First-principles data

Task: estimate the DFT-PBEsol result for Pt_Ru in B2 RuAl (remark: not checked against measurements).
Answer: formation energy relative to the unstrained crystal at -1.5% hydrostatic volume strain 21 meV, formation energy relative to the unstrained crystal at +1.5% hydrostatic volume strain -20 meV, formation energy relative to the unstrained crystal at -2% biaxial strain in the (001) plane 41 meV, formation energy relative to the unstrained crystal at +2% biaxial strain in the (001) plane -13 meV, ΔE^f (σ ∥ [100], ε = -1%) 6 meV and ΔE^f (σ ∥ [100], ε = +1%) -3 meV

Task: estimate the DFT-HSE06 result for As on Si's site in diamond cubic Si (space group Fd-3m) (in its lowest form at each charge).
Answer: variation in defect formation energy with Fermi level at the top of the valence band, charge state +1, isotropic volume change of -1.5% 22 meV, variation in defect formation energy with Fermi level at the top of the valence band, charge state +1, isotropic volume change of +1.5% -21 meV, ΔE_form (-2% biaxial strain, (001) plane, q = +1, E_F at VBM) 130 meV, ΔE_form (+2% biaxial strain, (001) plane, q = +1, E_F at VBM) 131 meV, change in defect formation energy at -1% strain under uniaxial stress along [110], charge state +1, Fermi level at the VBM 82 meV and change in defect formation energy at +1% strain under uniaxial stress along [110], charge state +1, Fermi level at the VBM 31 meV

Task: estimate the DFT-HSE06 result for substitutional Tc on the Ga site in α-gallium nitride (most stable configuration of each charge state) (remark: not checked against measurements).
Answer: variation in defect formation energy with Fermi level at the top of the valence band, charge state +2, isotropic volume change of -1.5% 85 meV, variation in defect formation energy with Fermi level at the top of the valence band, charge state +2, isotropic volume change of +1.5% -82 meV, ΔE_form (-2% biaxial strain, (001) plane, q = +2, E_F at VBM) 334 meV, ΔE_form (+2% biaxial strain, (001) plane, q = +2, E_F at VBM) -59 meV, formation energy at -1% strain under [100] uniaxial stress relative to the unstrained crystal, charge state +2, energetically most favourable orientation, Fermi level at the valence band maximum 130 meV and formation energy at +1% strain under [100] uniaxial stress relative to the unstrained crystal, charge state +2, energetically most favourable orientation, Fermi level at the valence band maximum 15 meV

Q: What does DFT-HSE06 give for Co_Ga in β-Ga₂O₃ (most stable configuration of each charge state) (remark: the supercell may bias an open shell's anisotropy; not checked against measurements)?
A: The variation in defect formation energy with Fermi level at the top of the valence band, charge state +1, isotropic volume change of -1.5% is -87 meV, the variation in defect formation energy with Fermi level at the top of the valence band, charge state +1, isotropic volume change of +1.5% is 83 meV, the ΔE_form (-2% biaxial strain, (001) plane, q = +1, E_F at VBM) is -184 meV, the ΔE_form (+2% biaxial strain, (001) plane, q = +1, E_F at VBM) is 259 meV, the change in defect formation energy at -1% strain under uniaxial stress along [100], charge state +1, Fermi level at the VBM is -34 meV and the change in defect formation energy at +1% strain under uniaxial stress along [100], charge state +1, Fermi level at the VBM is 35 meV.

Task: estimate the DFT-HSE06 result for O on C's site next to P on Si's site in 4H-SiC (space group P63mc) (in its lowest form at each charge) (remark: not checked against measurements).
Answer: variation in defect formation energy with Fermi level at the top of the valence band, charge state +2, isotropic volume change of -1.5% -6 meV, variation in defect formation energy with Fermi level at the top of the valence band, charge state +2, isotropic volume change of +1.5% 6 meV, ΔE_form (-2% biaxial strain, (001) plane, q = +2, E_F at VBM) 250 meV, ΔE_form (+2% biaxial strain, (001) plane, q = +2, E_F at VBM) 46 meV, formation energy at -1% strain under [100] uniaxial stress relative to the unstrained crystal, charge state +2, energetically most favourable orientation, Fermi level at the valence band maximum 64 meV and formation energy at +1% strain under [100] uniaxial stress relative to the unstrained crystal, charge state +2, energetically most favourable orientation, Fermi level at the valence band maximum -1 meV

Task: estimate the DFT-PBEsol result for Al_Nb in bcc Nb (remark: this method makes the host too soft in shear; this method missed its lab check).
Answer: formation energy relative to the unstrained crystal at -1.5% hydrostatic volume strain -39 meV, formation energy relative to the unstrained crystal at +1.5% hydrostatic volume strain 35 meV, formation energy relative to the unstrained crystal at -2% biaxial strain in the (110) plane -30 meV, formation energy relative to the unstrained crystal at +2% biaxial strain in the (110) plane 34 meV, ΔE^f (σ ∥ [100], ε = -1%) -11 meV and ΔE^f (σ ∥ [100], ε = +1%) 5 meV

Q: What does DFT-HSE06 give for Ga_Zn in InGaZnO₄ (indium gallium zinc oxide) (space group P2/m) (cation-ordered cell, minimum-energy defect configuration for every charge state) (remark: not checked against measurements)?
A: The variation in defect formation energy with Fermi level at the top of the valence band, charge state +1, isotropic volume change of -1.5% is 5 meV, the variation in defect formation energy with Fermi level at the top of the valence band, charge state +1, isotropic volume change of +1.5% is -5 meV, the ΔE_form (-2% biaxial strain, (001) plane, q = +1, E_F at VBM) is -209 meV, the ΔE_form (+2% biaxial strain, (001) plane, q = +1, E_F at VBM) is 161 meV, the change in defect formation energy at -1% strain under uniaxial stress along [100], charge state +1, Fermi level at the VBM is -28 meV and the change in defect formation energy at +1% strain under uniaxial stress along [100], charge state +1, Fermi level at the VBM is 27 meV.

Q: What does DFT-HSE06 give for a C_Si-B_Si pair in α-quartz SiO₂ (most stable configuration of each charge state) (remark: the pair may not be bound; not checked against measurements)?
A: The variation in defect formation energy with Fermi level at the top of the valence band, charge state -1, isotropic volume change of -1.5% is -158 meV, the variation in defect formation energy with Fermi level at the top of the valence band, charge state -1, isotropic volume change of +1.5% is 158 meV, the ΔE_form (-2% biaxial strain, (001) plane, q = -1, E_F at VBM) is -350 meV, the ΔE_form (+2% biaxial strain, (001) plane, q = -1, E_F at VBM) is 355 meV, the formation energy at -1% strain under [100] uniaxial stress relative to the unstrained crystal, charge state -1, energetically most favourable orientation, Fermi level at the valence band maximum is -112 meV and the formation energy at +1% strain under [100] uniaxial stress relative to the unstrained crystal, charge state -1, energetically most favourable orientation, Fermi level at the valence band maximum is 53 meV.

Task: estimate the DFT-HSE06 result for Ta_Hf in monoclinic HfO₂ (space group P2₁/c) (most stable configuration of each charge state) (remark: the supercell may bias an open shell's anisotropy; not checked against measurements).
Answer: hydrostatic strain-induced shift in formation energy for charge state q = 0 at ΔV/V = -1.5% -27 meV, hydrostatic strain-induced shift in formation energy for charge state q = 0 at ΔV/V = +1.5% 32 meV, formation energy at -2% (001) biaxial strain relative to the unstrained crystal, q = 0 -105 meV, formation energy at +2% (001) biaxial strain relative to the unstrained crystal, q = 0 75 meV, formation energy change ΔE_form of the defect in charge state 0 (uniaxial stress ∥ [100], -1% strain) -9 meV and formation energy change ΔE_form of the defect in charge state 0 (uniaxial stress ∥ [100], +1% strain) 7 meV

Q: What does DFT-HSE06 give for Ta_Si in beta-Si₃N₄ (most stable configuration of each charge state) (remark: the spin is unsure; not checked against measurements)?
A: The variation in defect formation energy with Fermi level at the top of the valence band, charge state -1, isotropic volume change of -1.5% is 278 meV, the variation in defect formation energy with Fermi level at the top of the valence band, charge state -1, isotropic volume change of +1.5% is -274 meV, the ΔE_form (-2% biaxial strain, (001) plane, q = -1, E_F at VBM) is 467 meV, the ΔE_form (+2% biaxial strain, (001) plane, q = -1, E_F at VBM) is -451 meV, the formation energy at -1% strain under [100] uniaxial stress relative to the unstrained crystal, charge state -1, energetically most favourable orientation, Fermi level at the valence band maximum is -10 meV and the formation energy at +1% strain under [100] uniaxial stress relative to the unstrained crystal, charge state -1, energetically most favourable orientation, Fermi level at the valence band maximum is -155 meV.

Task: estimate the DFT-HSE06 result for Zn_Ge in rutile GeO₂ (space group P4₂/mnm) (most stable configuration of each charge state) (remark: the supercell may bias an open shell's anisotropy; not checked against measurements).
Answer: hydrostatic strain-induced shift in formation energy for charge state q = 0 at ΔV/V = -1.5% 199 meV, hydrostatic strain-induced shift in formation energy for charge state q = 0 at ΔV/V = +1.5% -197 meV, formation energy at -2% (001) biaxial strain relative to the unstrained crystal, q = 0 349 meV, formation energy at +2% (001) biaxial strain relative to the unstrained crystal, q = 0 -309 meV, formation energy change ΔE_form of the defect in charge state 0 (uniaxial stress ∥ [100], -1% strain) 42 meV and formation energy change ΔE_form of the defect in charge state 0 (uniaxial stress ∥ [100], +1% strain) -49 meV

Q: What does DFT-PBEsol give for Hf_Al in L12 Al₃Sc (remark: not checked against measurements)?
A: The formation energy relative to the unstrained crystal at -1.5% hydrostatic volume strain is 99 meV, the formation energy relative to the unstrained crystal at +1.5% hydrostatic volume strain is -96 meV, the change in defect formation energy at -2% biaxial strain in the (001) plane, most favorable orientation is 136 meV, the change in defect formation energy at +2% biaxial strain in the (001) plane, most favorable orientation is -243 meV, the formation enthalpy change with uniaxial loading along [100] to -1% strain, for the preferred defect orientation is 27 meV and the formation enthalpy change with uniaxial loading along [100] to +1% strain, for the preferred defect orientation is -66 meV.

Task: estimate the DFT-HSE06 result for Ti_Mg in MgO (magnesium oxide) (space group Fm3̄m) (most stable configuration of each charge state) (remark: the supercell may bias an open shell's anisotropy; a doubtful electronic state; not checked against measurements).
Answer: hydrostatic strain-induced shift in formation energy for charge state q = 0 at ΔV/V = -1.5% 60 meV, hydrostatic strain-induced shift in formation energy for charge state q = 0 at ΔV/V = +1.5% -57 meV, formation energy relative to the unstrained crystal at -2% biaxial strain in the (001) plane, most stable orientation, defect charge 0 87 meV, formation energy relative to the unstrained crystal at +2% biaxial strain in the (001) plane, most stable orientation, defect charge 0 -103 meV, change in defect formation energy at -1% strain under uniaxial stress along [110] for charge state 0, most favorable orientation 23 meV and change in defect formation energy at +1% strain under uniaxial stress along [110] for charge state 0, most favorable orientation -25 meV

Q: What does DFT-HSE06 give for a Hᵢ-F_O pair in C-type Y₂O₃ (most stable configuration of each charge state) (remark: the supercell may bias an open shell's anisotropy; not checked against measurements)?
A: The variation in defect formation energy with Fermi level at the top of the valence band, charge state -1, isotropic volume change of -1.5% is 87 meV, the variation in defect formation energy with Fermi level at the top of the valence band, charge state -1, isotropic volume change of +1.5% is -87 meV, the formation energy shift for q = -1 at E_F = E_V under -2% in-plane biaxial strain on (001), energetically preferred orientation is 82 meV, the formation energy shift for q = -1 at E_F = E_V under +2% in-plane biaxial strain on (001), energetically preferred orientation is -178 meV, the formation energy at -1% strain under [110] uniaxial stress relative to the unstrained crystal, charge state -1, energetically most favourable orientation, Fermi level at the valence band maximum is -9 meV and the formation energy at +1% strain under [110] uniaxial stress relative to the unstrained crystal, charge state -1, energetically most favourable orientation, Fermi level at the valence band maximum is -47 meV.

Q: What does DFT-HSE06 give for Ag_Sn in rutile SnO₂ (space group P4₂/mnm) (most stable configuration of each charge state) (remark: the supercell may bias an open shell's anisotropy; not checked against measurements)?
A: The variation in defect formation energy with Fermi level at the top of the valence band, charge state -1, isotropic volume change of -1.5% is 71 meV, the variation in defect formation energy with Fermi level at the top of the valence band, charge state -1, isotropic volume change of +1.5% is -73 meV, the ΔE_form (-2% biaxial strain, (001) plane, q = -1, E_F at VBM) is 108 meV, the ΔE_form (+2% biaxial strain, (001) plane, q = -1, E_F at VBM) is -99 meV, the change in defect formation energy at -1% strain under uniaxial stress along [100], charge state -1, Fermi level at the VBM is 12 meV and the change in defect formation energy at +1% strain under uniaxial stress along [100], charge state -1, Fermi level at the VBM is -10 meV.

Q: What does DFT-HSE06 give for an O_N-C_N pair in wurtzite AlN (most stable configuration of each charge state) (remark: the pair may not be bound; not checked against measurements)?
A: The variation in defect formation energy with Fermi level at the top of the valence band, charge state +2, isotropic volume change of -1.5% is 84 meV, the variation in defect formation energy with Fermi level at the top of the valence band, charge state +2, isotropic volume change of +1.5% is -84 meV, the ΔE_form (-2% biaxial strain, (001) plane, q = +2, E_F at VBM) is -118 meV, the ΔE_form (+2% biaxial strain, (001) plane, q = +2, E_F at VBM) is 98 meV, the formation energy at -1% strain under [100] uniaxial stress relative to the unstrained crystal, charge state +2, energetically most favourable orientation, Fermi level at the valence band maximum is -70 meV and the formation energy at +1% strain under [100] uniaxial stress relative to the unstrained crystal, charge state +2, energetically most favourable orientation, Fermi level at the valence band maximum is -1 meV.

Q: What does DFT-PBEsol give for Y_W in alpha-W (remark: this method missed its lab check)?
A: The formation energy relative to the unstrained crystal at -1.5% hydrostatic volume strain is 186 meV, the formation energy relative to the unstrained crystal at +1.5% hydrostatic volume strain is -191 meV, the formation energy relative to the unstrained crystal at -2% biaxial strain in the (110) plane is 270 meV, the formation energy relative to the unstrained crystal at +2% biaxial strain in the (110) plane is -320 meV, the ΔE^f (σ ∥ [100], ε = -1%) is 53 meV and the ΔE^f (σ ∥ [100], ε = +1%) is -59 meV.

Q: What does DFT-HSE06 give for N_O in sapphire (Al₂O₃) (most stable configuration of each charge state) (remark: not checked against measurements)?
A: The variation in defect formation energy with Fermi level at the top of the valence band, charge state -1, isotropic volume change of -1.5% is 78 meV, the variation in defect formation energy with Fermi level at the top of the valence band, charge state -1, isotropic volume change of +1.5% is -78 meV, the ΔE_form (-2% biaxial strain, (001) plane, q = -1, E_F at VBM) is 122 meV, the ΔE_form (+2% biaxial strain, (001) plane, q = -1, E_F at VBM) is -331 meV, the formation energy at -1% strain under [100] uniaxial stress relative to the unstrained crystal, charge state -1, energetically most favourable orientation, Fermi level at the valence band maximum is 9 meV and the formation energy at +1% strain under [100] uniaxial stress relative to the unstrained crystal, charge state -1, energetically most favourable orientation, Fermi level at the valence band maximum is -66 meV.

Q: What does DFT-HSE06 give for Mn_Hf in zircon-type HfSiO₄ (most stable configuration of each charge state) (remark: the supercell may bias an open shell's anisotropy; not checked against measurements)?
A: The variation in defect formation energy with Fermi level at the top of the valence band, charge state -2, isotropic volume change of -1.5% is 124 meV, the variation in defect formation energy with Fermi level at the top of the valence band, charge state -2, isotropic volume change of +1.5% is -139 meV, the ΔE_form (-2% biaxial strain, (001) plane, q = -2, E_F at VBM) is 106 meV, the ΔE_form (+2% biaxial strain, (001) plane, q = -2, E_F at VBM) is -212 meV, the formation energy at -1% strain under [100] uniaxial stress relative to the unstrained crystal, charge state -2, energetically most favourable orientation, Fermi level at the valence band maximum is 28 meV and the formation energy at +1% strain under [100] uniaxial stress relative to the unstrained crystal, charge state -2, energetically most favourable orientation, Fermi level at the valence band maximum is -45 meV.

Task: estimate the DFT-PBEsol result for Mg_Mo in C11b MoSi₂ (remark: not checked against measurements).
Answer: formation energy relative to the unstrained crystal at -1.5% hydrostatic volume strain 115 meV, formation energy relative to the unstrained crystal at +1.5% hydrostatic volume strain -120 meV, formation energy relative to the unstrained crystal at -2% biaxial strain in the (001) plane 219 meV, formation energy relative to the unstrained crystal at +2% biaxial strain in the (001) plane -335 meV, ΔE^f (σ ∥ [100], ε = -1%) 38 meV and ΔE^f (σ ∥ [100], ε = +1%) -63 meV

Task: estimate the DFT-HSE06 result for O_Ge in Ge-I (most stable configuration of each charge state).
Answer: hydrostatic strain-induced shift in formation energy for charge state q = 0 at ΔV/V = -1.5% -106 meV, hydrostatic strain-induced shift in formation energy for charge state q = 0 at ΔV/V = +1.5% 89 meV, formation energy relative to the unstrained crystal at -2% biaxial strain in the (001) plane, most stable orientation, defect charge 0 -611 meV, formation energy relative to the unstrained crystal at +2% biaxial strain in the (001) plane, most stable orientation, defect charge 0 -39 meV, change in defect formation energy at -1% strain under uniaxial stress along [110] for charge state 0, most favorable orientation -148 meV and change in defect formation energy at +1% strain under uniaxial stress along [110] for charge state 0, most favorable orientation -8 meV

Q: What does DFT-PBEsol give for Si_Al in face-centered cubic Al (remark: this method missed its lab check)?
A: The formation energy relative to the unstrained crystal at -1.5% hydrostatic volume strain is -19 meV, the formation energy relative to the unstrained crystal at +1.5% hydrostatic volume strain is 18 meV, the formation energy relative to the unstrained crystal at -2% biaxial strain in the (111) plane is -33 meV, the formation energy relative to the unstrained crystal at +2% biaxial strain in the (111) plane is 25 meV, the ΔE^f (σ ∥ [100], ε = -1%) is -3 meV and the ΔE^f (σ ∥ [100], ε = +1%) is 5 meV.

Task: estimate the DFT-HSE06 result for Li_In in bixbyite In₂O₃ (space group Ia3̄) (most stable configuration of each charge state) (remark: not checked against measurements).
Answer: variation in defect formation energy with Fermi level at the top of the valence band, charge state -2, isotropic volume change of -1.5% 7 meV, variation in defect formation energy with Fermi level at the top of the valence band, charge state -2, isotropic volume change of +1.5% -22 meV, formation energy shift for q = -2 at E_F = E_V under -2% in-plane biaxial strain on (001), energetically preferred orientation -94 meV, formation energy shift for q = -2 at E_F = E_V under +2% in-plane biaxial strain on (001), energetically preferred orientation -125 meV, formation energy at -1% strain under [110] uniaxial stress relative to the unstrained crystal, charge state -2, energetically most favourable orientation, Fermi level at the valence band maximum -17 meV and formation energy at +1% strain under [110] uniaxial stress relative to the unstrained crystal, charge state -2, energetically most favourable orientation, Fermi level at the valence band maximum -17 meV

Q: What does DFT-HSE06 give for V_As in c-BAs (most stable configuration of each charge state) (remark: the same atoms are lower as another defect; not checked against measurements)?
A: The variation in defect formation energy with Fermi level at the top of the valence band, charge state +1, isotropic volume change of -1.5% is -24 meV, the variation in defect formation energy with Fermi level at the top of the valence band, charge state +1, isotropic volume change of +1.5% is 9 meV, the formation energy shift for q = +1 at E_F = E_V under -2% in-plane biaxial strain on (001), energetically preferred orientation is 1 meV, the formation energy shift for q = +1 at E_F = E_V under +2% in-plane biaxial strain on (001), energetically preferred orientation is 163 meV, the formation energy at -1% strain under [110] uniaxial stress relative to the unstrained crystal, charge state +1, energetically most favourable orientation, Fermi level at the valence band maximum is 53 meV and the formation energy at +1% strain under [110] uniaxial stress relative to the unstrained crystal, charge state +1, energetically most favourable orientation, Fermi level at the valence band maximum is 47 meV.